Within r2SCAN meta-GGA, Mo3NbC2N2 (R-3m) is found to have a density of states within about 0.2 eV of the Fermi level of 0.548 states/eV per atom.

NbPtAg3Pd (C2/m) was studied in SevenNet-0 (machine-learned potential), where its bulk modulus equals 145 GPa.

Within r2SCAN meta-GGA, CsCl-type FeRh is found to have a net moment of 2.20 μB/atom. As measured, it has a saturation moment per atom of 1.85 μB (CsCl-type, polycrystal, 52.0 at.% Rh; high-temperature ferromagnetic phase, extrapolated to 0 K, magnetization).

MgCd4Se5 (I-4) was studied in r2SCAN meta-GGA, where its shear modulus (Hill average) equals 15.78 GPa, its Young's modulus (Hill average) equals 42.95 GPa, its elastic constant C11 equals 68.58 GPa, its elastic constant C12 equals 40.56 GPa and its elastic constant C13 equals 45.76 GPa.